rhombohedral LaAlO$_3$ in R-3c / DFT-r2SCAN / lattice constant a 5.368 Å / length of lattice vector c 13.11 Å / density ρ 6.513 g/cm³ / avg. NN distance r$_{NN}$ 2.027 Å / shortest center-to-vertex distance in the O coordination polyhedron 1.903 Å / maximum distance from O to its first-shell neighbors 1.903 Å [experimental value: a = 3.79 Å (pseudo-cubic perovskite, single crystal, pseudo-cubic lattice parameter), density = 6.51 g/cm³ (rhombohedral perovskite)]
Li$_2$TaBiO$_6$ in R3 / DFT (LDA) / mean atomic volume 10.8 Å^3/atom
PtSSe in P3m1, at 2 GPa / HSE06+D3(BJ) / mean atomic volume 17.3 Å^3/atom
epsilon-Ag$_3$Sn in Pmmn / DFT-PBEsol / N(E) within ~0.2 eV of E$_F$ 0.258 states/eV per atom
MgLaCu$_2$Ge$_2$ in P-3m1 / SCAN / N(E) within ~0.2 eV of E$_F$ 0.360 states/eV per atom
NaGaAs in C2/m, -3% biaxial strain in the (001) plane / DFT-r2SCAN (remark: without LO-TO splitting) / highest-frequency Γ mode without LO–TO splitting 280 cm⁻¹
Li$_6$SbO$_5$I in F-43m / DFT-PBEsol / E$_{form}$ -1.74 eV atom⁻¹
La$_2$InCuSi$_2$ in P-6m2, on the lattice of La2AgCuSi2 / DFT (LDA) / N(E) within ~0.2 eV of E$_F$ 0.739 states/eV per atom